Calculated properties

- orthorhombic Sb2Se3 (Pnma), interstitial Cu, with the pure elements as reservoirs: hybrid DFT (HSE06) (remark: a lower state may be missing; not checked against measurements) formation energy with Fermi level in mid gap 0.02 eV, most stable charge with Fermi level in mid gap 1 e, formation energy with Fermi level at valence band top (charge +3) -0.96 eV, formation energy with Fermi level at valence band top (charge +1) -0.70 eV, formation energy with Fermi level at valence band top (charge -1) 1.71 eV
- luzonite Ga3AlAs4, W_{Al} defect, an ordered alloy, with the pure elements as reservoirs: hybrid DFT (HSE06) (remark: a hybrid suits this metal reservoir poorly; not checked against measurements) formation energy with Fermi level in mid gap 3.88 eV, most stable charge with Fermi level in mid gap 1 e, formation energy with Fermi level at valence band top (charge +1) 3.04 eV, formation energy with Fermi level at valence band top (charge 0) 4.06 eV, formation energy with Fermi level at valence band top (charge -1) 5.52 eV